| crystal | space group | case | functional | remark | result |
|---|---|---|---|---|---|
| a-La2Si2O7 | - | one Kr atom, at one cell's bottleneck, in a ring of 5 La and 5 O atoms, centred 1.63 Å from the nearest atom of the undisturbed glass, closest contact Kr to O 2.67 Å | PBE0-D3(BJ) on r2SCAN+rVV10 geometries | not checked against measurements; a learned potential made the glass; bonds of the glass change; a lower path may be missing; the top is approximate, as no saddle converged | gas permeation barrier, taken as the maximum insertion energy along the easiest path through the glass with respect to the free gas 3.46 eV; bottleneck energy of the easiest diffusion path through the glass, relative to the most stable site 3.45 eV |
| MoP | #187 | substrate-free layer, 3.02 nm thick, parallel to the (0001) plane, 19 atomic planes, Mo termination on each side, ordered F adsorption on the top surface at 5.5 atoms nm⁻², [11-20] transport at 300 K, from projections onto atom-centered spheres | DFT-r2SCAN | - | fraction of the ballistic conductance carried by layer 12 from the top (P) 0.4 %; fraction of the ballistic conductance carried by layer 13 from the top (Mo) 7.6 %; fraction of the ballistic conductance carried by layer 14 from the top (P) 0.4 %; fraction of the ballistic conductance carried by layer 15 from the top (Mo) 8.2 %; fraction of the ballistic conductance carried by layer 16 from the top (P) 0.5 %; fraction of the ballistic conductance carried by layer 17 from the top (Mo) 11.2 % |
| amorphous HfF4 | - | ligand transfer F* + SnCl4 → Cl* + SnFCl3, which hands Cl to a top Hf atom (originally bonded to 6 F), 1.39 nm² cell | r2SCAN+rVV10 | not checked against measurements; one site of one small amorphous model | adsorption energy before reaction (negative if bound) -0.87 eV; reaction energy at infinite separation of both reactants and products 0.51 eV; energy of the adsorbed products relative to the separated reactants, before desorption -0.51 eV; energy change on desorption of the gaseous product 1.02 eV |
| reaction in which HF cleaves the Ge–N bond of GeF3-NH2, a model fragment of an oxidised germanium nitride surface, in an aqueous medium | - | 1 M etchant, 3 more waters treated explicitly, associative channel | PBE0-D3(BJ)/SMD//B3LYP-D4 | this method missed its lab check | G(reactant complex) − G(separated reactants) at 25 °C 26.1 kJ/mol; Gibbs free energy of the first intermediate (adduct) relative to the separated reactants at 25 °C -22.2 kJ/mol; ΔG‡ of TS2 (2 H transfers) measured from the separated reactants at 25 °C -21.4 kJ/mol; G_rel of intermediate 2 (adduct, 25 °C, reference: reactants at infinite separation) -46.1 kJ/mol; free energy of the Ge–O bond-forming transition state TS3 relative to the isolated reactants at 25 °C -33.4 kJ/mol; ΔG(separated reactants → adduct IM3) at 25 °C -90.9 kJ/mol |
| amorphous InGaZnO_x (In/Ga/Zn molar ratio 1/3/6) | - | Zn atom (bonded to 5 O; 3.74 Å from the defect) at an O vacancy (charge 0; the missing O was bonded to 1 Ga and 2 Zn; nearest metals Zn at 1.3 Å, Ga at 1.6 Å, Ga at 2.8 Å, Zn at 2.9 Å and Zn at 3.4 Å) | HSE06 on r2SCAN geometries | such values missed their lab check; a learned potential made the glass | C_Q(⁶⁷Zn) 22.0 MHz |
| monoclinic HfO2 | #14 | Ti–N complex (Ti_Hf–N_i), total magnetic moment 1 μB for q = 0 and 0 μB for q = -1 | DFT-r2SCAN | one charge is never the lowest (negative U); this method missed its lab check | transition level ε(0/−) measured from the VBM 1.80 eV; transition level ε(0/−) measured down from the CBM 2.78 eV |
| Ni2Al3 | #164 | cleavage along the (01-12) plane, D5₁₃ structure | DFT-r2SCAN | this method missed its lab check; the indices depend on the axes' setting, which may be turned 180° about c from the usual one; leaves out plastic flow and lattice trapping | Griffith K_Ic for the least tough crack-front direction 1.04 MPa m^0.5; Griffith fracture toughness K_Ic (max. over crack front orientations) 1.06 MPa m^0.5 |
| bare wurtzite ZnO(10-10) | - | ordered monolayer of the sulfonic acid C6H6O3S (R-SO3H → RSO3* + H*, R = phenyl, H* on a surface anion), 2.39 molecules per nm², 2 per cell | rev-vdW-DF2 | this kind of calculation missed its lab check; such tilts were far too large | average inclination of the tails to the substrate normal 58 degrees |
| amorphous InGaZnO_x (In/Ga/Zn molar ratio 1/3/2) | - | O atom (bonded to 2 Ga and 2 Zn; 2.53 Å from the defect) at an O vacancy with one H 2.6 Å away (charge -1; as H on metal; the missing O was bonded to 1 Ga and 3 Zn; the metals nearest to the vacant site are Ga at 1.5 Å, Zn at 1.7 Å, Zn at 1.8 Å, Zn at 3.0 Å and Ga at 3.3 Å) | LAK on r2SCAN geometries | such values missed their lab check; a learned potential made the glass; metals trap two of the electrons, and in HSE06 such forms are almost never as stable as charge +1; the sign means little, as η is near 1 | ¹⁷O quadrupolar coupling constant C_Q 1.57 MHz |
| wurtzite AlN | P63mc | Li on Al's site next to O on N's site, charge +1, spin 1, about Cs symmetry, nucleus: O with 3 Al at 1.87 to 1.88 Å and 1 Li at 1.94 Å, part of the defect, 3.45 Å from the atom with the most spin | r2SCAN on HSE06 geometries | in a test radical the isotropic part was over 25% off the all-electron value | ¹⁷O hyperfine coupling (Axx + Ayy + Azz)/3 0.23 MHz; uniaxial hyperfine constant b of the oxygen-17 nucleus (A∥ = a + 2b) 0.22 MHz |
| trimethylsilylated amorphous SiO2 (2.1 OSiMe3 and 2.1 OH per nm²) | - | recoil ejection of Si(OH)2 from the surface, Si(OH)2 given 17.43 eV along the outward surface normal as one unit, bound by 2 Si-O bonds, Si 4.83 Å beneath the top atom, 1.45 nm² cell, T = 0 K, one MD run, leaving fragment counted as the kicked atoms and any ligands that stayed on them, without those that detached | r2SCAN molecular dynamics | may be off, as the trajectory didn't conserve energy well; a learned potential made the glass | surface-ward force on the departing fragment at 86.69 fs 0.57 eV/Å; surface-ward force on the departing fragment at 110.51 fs 2.88 eV/Å; surface-ward force on the departing fragment at 138.64 fs 4.20 eV/Å; surface-ward force on the departing fragment at 182.37 fs -1.71 eV/Å; surface-ward force on the departing fragment at 226.12 fs 2.58 eV/Å; surface-ward force on the departing fragment at 284.26 fs -2.02 eV/Å |
| SiHCl3* dissociation to SiCl3* + H* over F-precovered (13.2 nm⁻²), Si-terminated C54-TiSi2(111) | - | supercell area of 1.36 nm² | harmonic transition-state theory on r2SCAN+rVV10//rev-vdW-DF2 | the same calculation in rev-vdW-DF2 missed its lab check on clean surfaces' barriers; the surface itself rearranges; the layer rearranges into a lower form than its reference; the barrier may be too high, as the path starts above the reactants' lowest state; counts from the reactant's rearranged layer; the top may be too high, as its layer is in a higher form than the reactant's; the search may have missed a lower arrangement of the layer; may include a further rebuilding of the surface; the layer is metastable; may be too fast, as any rise to the separated fragments isn't counted | decadic logarithm of the forward rate coefficient in s⁻¹ at 200 °C -12.0; decadic logarithm of the forward rate coefficient in s⁻¹ at 300 °C -7.7; decadic logarithm of the forward rate coefficient in s⁻¹ at 400 °C -4.7 |
| luzonite Ga3AlAs4 | P-43m | Ru on Ga's site, an ordered alloy | r2SCAN with HSE06 band edges | - | maximum stable charge state 1 e |
| shorted MIM structure with cobalt-terminated CoAl(001) plates and a (001)-oriented P4mm PbZr0.5Ti0.5O3 insulator | - | 17 cation planes thick, ending in (Zr,Ti)O2, ordered alloy, CsCl-type CoAl strained to fit the film, abrupt single-domain model, at the interface that the polarization points toward | r2SCAN+rVV10 | not checked against measurements | interfacial O–Co contact density (O in the film, Co in the electrode) 12.6 per nm²; min. contact length (film O to electrode Co) 1.97 Å; average O(film)–Co(electrode) contact distance 1.97 Å; interfacial Ti–Co contact density (Ti in the film, Co in the electrode) 12.6 per nm²; min. contact length (film Ti to electrode Co) 2.58 Å; average Ti(film)–Co(electrode) contact distance 2.58 Å |
| bare (010) surface of NiSi (space group Pnma, b < a and b < c) | - | C atom (bonded to O and Co) of intact adsorbed CoCp(CO)2, areal coverage of 0.89 per square nanometer | r2SCAN+rVV10 | the thin slab distorts; the surface is metastable, as it has a lower form; partly dissociated, with a bond stretched by over 18% | C-O bond distance 1.15 Å; C-Co bond distance 1.72 Å; height along the surface normal, measured from the adsorbate-free slab's topmost heavy atom 2.3 Å |
| Ca/Ta co-doped tetragonal ZrO2 (P42/nmc) with 6.25% Ca and 12.5% Ta on the cation sites | - | zero external stress, random alloy modelled by one Zr26Ta4Ca2O64 SQS | DFT-HSE06 | not checked against measurements; the tetragonal cell is distorted, and is tetragonal only on average; the cell is held, and may deform if free | ε∞ (mean) 4.61 |
| amorphous In-Ga-Zn oxide (In:Ga:Zn = 3:1:1) | - | In atom (with a share of the trapped electrons; neighbours O at 2.11, 2.16, 2.16 and 2.20 Å; nearest metal Zn at 2.58 Å; 2.67 Å from the defect) at interstitial H (charge -1; as a hydroxyl; nearest metals Ga at 2.5 Å, In at 2.6 Å, In at 2.7 Å, Zn at 2.8 Å and In at 2.8 Å) | HSE06 on r2SCAN geometries | such values missed their lab check, which had only other elements; a learned potential made the glass; it may ionize in a larger cell; metals trap two of the electrons, and in HSE06 such forms are almost never as stable as charge +1; the sign means little, as η is near 1 | quadrupole coupling constant C_Q of ¹¹⁵In 174 MHz; η (EFG) 0.97 |
| amorphous In-Ga-Zn oxide (In:Ga:Zn = 2:3:1) | - | O atom (bonded to 2 In and 2 Ga; to 1 In and 2 Ga without the defect; 2.94 Å from the defect) at an O vacancy holding one H (charge +1; as H on metal; the missing O was bonded to 1 In, 2 Ga and 1 Zn; nearest metals Ga at 1.8 Å, Zn at 2.2 Å, In at 2.4 Å, Ga at 3.1 Å and Zn at 3.5 Å) | HSE06 on r2SCAN geometries | such values missed their lab check; a learned potential made the glass; includes a lasting rearrangement of the glass | ¹⁷O quadrupolar coupling constant C_Q 2.81 MHz |
| encounter complex of IrCl(CO)3 and HN(CH3)2 in the gas-phase protolysis yielding Ir(N(CH3)2)(CO)3 and HCl | - | calculated as a singlet | ωB97M-V//ωB97X-D3(BJ) | not checked against measurements | enthalpy relative to the separated reactants at 298 K -35.0 kJ/mol |
| the reaction SiF3N(CH3)2* → N(CH3)2* + SiF3* on Mo/Si-terminated tetragonal MoSi2(110) | - | - | RPBE//rev-vdW-DF2 | DFT didn't follow the whole path | saddle-point energy with respect to the gaseous reactant 1.00 eV |
| Ga3AlP4 | #215 | Rh-on-Ga substitution (Rh_Ga), ordered phase of the alloy | DFT-r2SCAN | this charge state isn't settled | nearest-neighbor Rh-P distance (charge state 0) 2.29 Å; Δr(Rh) from the lattice site, q = 0 0.25 Å; nearest-neighbor Rh-P distance (charge state -1) 2.33 Å; Δr(Rh) from the lattice site, q = -1 0.01 Å |
| AlSb | #216 | Te_Sb at the Sb core of the 90° Shockley partial dislocation, Burgers vector 1/6⟨112⟩, line along ⟨110⟩, glide plane (111), core structure: glide set, with the double-period reconstruction, one defect per 17.5 Å of line | DFT-r2SCAN | this method missed its lab check in Si; the core shifts or is rebuilt, so it depends on the defects' spacing; includes the potential of a charged line, which depends on the cell | defect–dislocation binding energy at EF = EV + 0.31 eV, positive for attraction 0.11 eV; defect–dislocation binding energy at EF = EV + 0.77 eV, positive for attraction 1.21 eV |
| conversion of adsorbed 1,5-cyclooctadiene into cyclo[CH2CH2CHCHCH2CHCHCH]* and H* on Ir(100) | - | cod: 1,5-cyclooctadiene | harmonic transition-state theory on optB88-vdW//rev-vdW-DF2 | the same calculation in rev-vdW-DF2 missed its lab check on barriers | decadic logarithm of the forward rate coefficient in s⁻¹ at 200 °C 8.9; decadic logarithm of the forward rate coefficient in s⁻¹ at 300 °C 9.6; decadic logarithm of the forward rate coefficient in s⁻¹ at 400 °C 10.0; log₁₀(k_−1/s⁻¹), reverse step, per site with θ = 1 for each reacting adsorbate, T = 300 °C 3.4; log₁₀ of the surface reaction probability per collision from the gas phase at 300 °C 0.0 |
| clean β-Ga2O3(010) surface | - | gain peak (mostly the Mo-O stretch of O bonded to Mo) in the infrared difference spectrum (after less before, reacting groups only, field normal to the surface, 20 cm-1 line width) of the step MoO2Cl2 → MoO2Cl* + Cl*, 1.4 nm² surface cell | r2SCAN+rVV10 | such values missed their lab check in r2SCAN+rVV10; other bonds also changed, which the equation doesn't show; the product may have lower forms | band position (harmonic approximation) 1039 cm⁻¹ |
| short-circuited W(110)/Hf0.5Zr0.5O2(001)/W(110) capacitor with a polar Pca2_1 film | - | 8 cation planes thick, ordered alloy, bcc W strained to fit the film, abrupt single-domain model, polarization counted from cubic fluorite, with 1/6 O added for each outermost cation at its top interface, at the top electrode | PBEsol on r2SCAN+rVV10 geometries | the same calculation in r2SCAN+rVV10 missed its lab check; includes any change in the interface's bonding | change in electron Schottky barrier height on polarization reversal (P away from minus toward the electrode) -0.42 eV |
| Ru transport along the Σ9 (114)[1-10] symmetric tilt GB in bcc Mo | - | - | DFT-r2SCAN | this method missed its lab check | segregation energy referenced to the solute's lowest-energy site in bulk Mo (negative values favor segregation) -1.17 eV |
| 3C-SiC | F-43m | Zn on Si's site, 3C polytype, charge -1, spin 1/2, about C3v symmetry, nucleus: Si with 4 C at 1.86 to 1.90 Å, 1.86 Å from the atom with the most spin, mean of 3 alike | DFT-HSE06 | the isotropic part lacks core polarization | isotropic HFCC of ²⁹Si 25.6 MHz; anisotropic part b of the silicon-29 hyperfine interaction (where A∥ = a + 2b) 0.55 MHz |
| gaseous BBr2(SH) | - | name: dibromo(sulfanyl)borane | binary-encounter-Bethe (BEB) theory on Hartree-Fock orbitals with an ωB97M-V threshold | this method missed its lab check | σ_max (total electron-impact ionization) 13.0 Å² |
| Al7BN8 | #8 | Au in an interstitial position (Au_i), chemically ordered alloy, growth conditions giving the lowest formation energy, Δμ(Au) = 0 eV with respect to elemental Au | r2SCAN with HSE06 band edges | a lower state may be missing; an unsure finite-size correction; not checked against measurements | formation energy in the +3 charge state with the Fermi level at the valence band maximum 2.48 eV |
| interstitial H near the interface of Al2O3 on cation-terminated In0.5Ga0.5As(001) | - | 4.4 Å into the amorphous Al2O3 from interface 1, the upper cation-terminated (001) face of In0.5Ga0.5As against Al2O3, bonded to 1 O at charge +1, bonded to 1 Al at charge -1 | HISS | one site in one model; one charge is only metastable; not converged with the cell's size; its depth differs with its charge; the same calculation in HSE06 missed its lab check | +1/0 CTL relative to the In0.5Ga0.5As VBM 3.90 eV; +1/-1 CTL relative to the In0.5Ga0.5As VBM 1.67 eV |
| otherwise clean (10-10)-oriented GaN surface | - | reaction In(CH3)2* + H* → InCH3* + CH4(g) (elimination from an adsorbed fragment; the group's CH3 leaves with the other site's H) at two bonded surface atoms (Ga-H and N-In(CH3)2), 1.32 nm² supercell | RPBE//r2SCAN+rVV10 | not checked against measurements; the surface rearranged as it relaxed | activation barrier 2.08 eV; reverse barrier height with respect to the products in their adsorbed state 2.12 eV |
| protolytic equilibrium [Ba(C3H2O4)(H2O)6] ⇌ [Ba(C3H2O4)(OH)(H2O)5]⁻ + H⁺ in aqueous medium | - | ligand, in any protonation state: malonate | r2SCAN-D4/SMD//B3LYP-D4 with 12 explicit outer waters | the same calculation in ωB97M-V/SMD missed its lab check; the method's mean absolute error on like measurements is 2.6 log units; a species may have a lower form | pKa value at 25 °C 10.0 |